- TiAsSe₄ (space group C2/m): r²SCAN+rVV10 imaginary dielectric function ε2 (interband only) at 3 eV 7.0, imaginary dielectric function ε2 (interband only) at 5 eV 13